Formula & Symmetry & Theory & Modulus of rigidity (Hill average) [GPa] & VRH Young's modulus [GPa] & Second-order elastic constant C$_{11}$ [GPa] & Second-order elastic constant C$_{12}$ [GPa] & Second-order elastic constant C$_{13}$ [GPa] \\
\hline
rhombohedral BaPbF$_{6}$ & R$\bar{3}$, no. 148 & PBEsol & 20.86 & 52.67 & 67.19 & 21.07 & 14.00 \\